First-principles data

SnGeSe4 (I-4), +1.5% biaxial strain in the (001) plane by PBE → static dielectric constant κ 10.4
In3Ag5O4 (Cm), under 5 GPa pressure by PBEsol → V/N 17.1 Å³/atom
Mn6CdGaC2 (P4/mmm) by r2SCAN → DOS near EF (about ±0.2 eV) 0.556 states/eV per atom, spin polarisation near the Fermi level -27.54 %, largest on-site spin moment 3.370 Bohr magnetons
SnGe3 (R3m), -2% uniaxial strain along [0001] by PBE → V/N 26.9 Å³/atom
Pb2HfTiO6 (P4mm) by PBEsol (remark: doubtful) → average electron effective mass 0.80 m₀
MnFeAs (P4/nmm), +0.5% biaxial strain parallel to (001) by PBE → net magnetic moment μ 0.00 Bohr magnetons per atom
TiMoCo (Ima2), +2.4% biaxial strain parallel to (100) by PET-OMat-S (machine-learned potential) → V/N 14.5 Å³/atom
RbBr (rubidium bromide) (Pm-3m), -1% biaxial strain parallel to (001) by optB88-vdW → E(ε) − E(0) 1.032 meV atom⁻¹, average in-plane stress (tensile positive) -0.473 GPa
AuCuSn2 (Pmma), +3% [100]/[001] shear strain by r2SCAN → DOS near EF (about ±0.2 eV) 0.332 states/eV per atom
ordered Mg0.5Zn0.5O (P3m1), uniaxial strain ∥ [11-20]: -2.25% by PBE → average electron effective mass 0.27 m₀
NaScI4, 2D form by RPBE → ionization potential (IP) 6.23 eV
SrCoOTe (Cmcm) by PBEsol → DOS near EF (about ±0.2 eV) 0.565 states/eV per atom, largest on-site spin moment 0.673 Bohr magnetons